We ran TASK on a two-dimensional crystal of Zr₂Se₃Te (Cm, No. 8) (1 layer thick) and found that its valence band maximum below the vacuum level is 5.33 eV. When a two-dimensional crystal of ZrSeTe (P2₁/m, No. 11) (1 layer thick) is calculated with DFT (r2SCAN), the valence band maximum below the vacuum level is 5.13 eV. We ran hybrid DFT (HSE06) on a (010) slab of Cu₂SnS₃ (dicopper tin trisulfide) (~11 Å thick, indexed on the ordered crystal's axes, outermost S replaced by Te) and found that its valence band maximum below the vacuum level is 4.32 eV. When the (101̄1) surface of Hf₂CN₄ (P3̄m1, No. 164) (thickness t = 14.2 Å) is calculated with WC, the valence band maximum below the vacuum level is 5.63 eV. We ran hybrid DFT (HSE06) on the (111) surface of vacancy-ordered double perovskite cesium hafnium bromide (thickness t = 6.2 Å) and found that its valence band maximum below the vacuum level is 7.12 eV. We ran r²SCAN+D4 on the (112̄0) surface of HgZnO₂ (R3̄m, No. 166) (thickness t = 8.0 Å) and found that its valence band maximum below the vacuum level is 5.58 eV. When a (112̄0) slab of BaCdOS (thickness t ≈ 8 Å (ordered-cell indices)) is calculated with DFT (r2SCAN), the valence band maximum below the vacuum level is 4.74 eV. When the (100) surface of Sr₂CuCrO₃S (P4/nmm, No. 129) (thickness t = 7.7 Å) is calculated with r²SCAN+rVV10, the valence band maximum below the vacuum level is 3.47 eV. We ran DFT-PBEsol on the (112̄0) surface of AgInTe₂ (silver indium telluride) (P3m1, No. 156) (thickness t = 9.1 Å) and found that its valence band maximum below the vacuum level is 5.16 eV. When the (010) surface of Ge₅S₂SeTe₂ (Cm, No. 8) (thickness t = 5.9 Å) is calculated with hybrid DFT (HSE06), the valence band maximum below the vacuum level is 4.97 eV. We ran TM on the (010) surface of Sc2BiSbO8 (Cmmm) (10.4 Å film) and found that its valence band maximum below the vacuum level is 7.23 eV. When the (010) surface of Mg2C3 (C2/m) (7.0 Å film) is calculated with HSE03, the valence band maximum below the vacuum level is 4.41 eV. When a neutral vacant I site (2-fold site) in a sheet of YI₃ (yttrium(III) iodide) (supercell of 32 atoms) is calculated with hybrid DFT (HSE06) (remark: doubtful), the valence band maximum below the vacuum level is 4.47 eV. We ran DFT-PBEsol on the (100) surface of Fr₂MgF₄ (I4/mmm, No. 139) (thickness t = 6.3 Å) and found that its valence band maximum below the vacuum level is 5.57 eV. We ran DFT-PBEsol on a two-dimensional crystal of MgSnGe₂O₆ (R3, No. 146) (1 layer thick) (remark: doubtful) and found that its valence band maximum below the vacuum level is 5.89 eV. We ran hybrid DFT (HSE06) on the (112̄0) surface of MgPbSe₂ (R3m, No. 160) (thickness t = 8.0 Å) and found that its valence band maximum below the vacuum level is 5.18 eV.